Calculated properties

crystal & space group & method & result \\
\hline
RaCmCl5 & C2/c & r2SCAN+rVV10 & electrons per atom (filled shells, Cm 6d) 1.7; electrons per atom (filled shells, Cm 5f) 7.1; band centre from the valence band top (filled shells, Cm 5f) -1.62 eV; electrons per atom (filled shells, Cl 3p) 5.5; band centre from the valence band top (filled shells, Cl 3p) -1.81 eV \\
Pd$_3$Ga$_2$Al$_8$ & Cmmm & DFT-r2SCAN & permittivity at 633 nm (ε1) 7.3; permittivity at 633 nm (ε2) 35 \\